{"compound": "(101) PdK2H4 surface", "space_group": "I4/mmm, #139", "method": "r²SCAN+rVV10", "ionization potential (IP) [eV]": 4.46}
{"compound": "Cd3PrP3", "space_group": "P63/mmc, #194", "method": "HSE06", "remark": "4f levels left out", "computed band gap [eV]": 0.98}
{"compound": "TiNb5B6S6", "space_group": "P31m", "system": "compare: mixture", "method": "PBEsol", "GGA-PBEsol atomic volume [A^3/atom]": 13.86, "formation energy calculated with the PBEsol functional [eV atom⁻¹]": -1.049}
{"compound": "(111) OsY2Li surface", "space_group": "Fm-3m, #225", "method": "r²SCAN+rVV10", "surface energy σ [J m-2]": 1.30}
{"compound": "BeLi2O2", "space_group": "I-42d, #122", "method": "the Bethe-Salpeter equation (on r²SCAN's bands)", "lowest singlet exciton binding energy from the Bethe–Salpeter equation [eV]": 0.994, "energy of the first bright exciton relative to the lowest singlet exciton [meV]": 0.000, "total oscillator strength per unit volume of the lowest-energy bright exciton [per nm³]": 5.16, "polarization-maximized oscillator strength of the lowest bright excitonic transition [per nm³]": 15.5, "exciton singlet–triplet splitting [meV]": 201.0}
{"compound": "(101) MoV surface", "space_group": "P4/nmm, #129", "method": "PBE", "vacuum work function [eV]": 4.14}
{"compound": "(211) B2 RuNb surface", "space_group": "Pm-3m, #221", "method": "r²SCAN", "surface energy σ [J m-2]": 2.14}
{"compound": "SnS with 10^16 sodium dopant atoms per cubic centimetre, synthesized at 500 °C with the anion share set to 0", "method": "Our DFT code (r²SCAN)", "remark": "in holes, at the solubility limit", "log₁₀(doping limit/cm⁻³)": 20.36}
{"compound": "Ag/Pd(100) (T = 390 K, F = 100 ML/s)", "method": "VASP (PBE)", "terrace migration energy Em [eV]": 0.474, "energy barrier for descending a step [eV]": 0.469, "log10 of the number of islands per cm²": 12.81, "exposed seed area fraction after 1 ML of deposition [%]": 17.2, "fraction of atoms that exchange places with seed atoms [%]": 0.0}
{"compound": "(Cd, O) pair in the GaN host", "method": "VASP (PBE+U)", "defect level above the VBM [eV]": 0.2062, "log10 of the capture coefficient for holes [cm³/s]": -6.48, "radiative electron capture rate constant [10⁻¹³ cm³/s]": 4.98}
{"compound": "rock-salt BaO", "space_group": "Fm-3m", "method": "r²SCAN", "heat of formation [eV atom⁻¹]": -2.76, "expt.": "formation enthalpy -553.5 kJ/mol"}
{"compound": "Al3GaAs4 layer with thickness d = 1.4 µm and doping N = 2·10¹⁶ cm⁻³", "method": "PBEsol", "energy above the parent binary compounds [meV atom⁻¹]": 3.2}
{"compound": "LiSiBO4", "space_group": "R3, #146", "system": "neutral missing Si atom (v(Si))", "method": "r²SCAN", "vacancy-induced change in total magnetic moment [Bohr magnetons]": 0.00}
{"compound": "W3TiMgN6", "space_group": "P1, #1", "method": "r²SCAN", "volume [A^3/atom]": 10.3}
{"compound": "Hf3Mg2", "space_group": "P-3m1, #164", "system": "face: (0 0 1)", "method": "a learned potential, on slabs that it relaxed and DFT didn't", "mean surface energy γ of the equilibrium morphology (slabs relaxed by ML force field, not by DFT) [J m-2]": 1.30, "fractional contribution of the dominant facet family to the Wulff surface area, using MLFF-relaxed rather than DFT-relaxed slabs [%]": 34, "Wulff shape flatness (MLIP-relaxed slabs, no DFT relaxation)": 1.49, "elongation of the Wulff polyhedron based on surface slabs relaxed by a machine-learned force field instead of DFT": 1, "Wulff particle sphericity Ψ (surface slabs relaxed by a machine-learning force field, not DFT)": 0.91, "area fraction of {001} facets in the Wulff shape (MLIP-relaxed slabs, no DFT relaxation) [%]": 34}
{"compound": "Ni2YSi", "space_group": "Pnma, #62", "method": "r²SCAN", "volume [A^3/atom]": 15.0}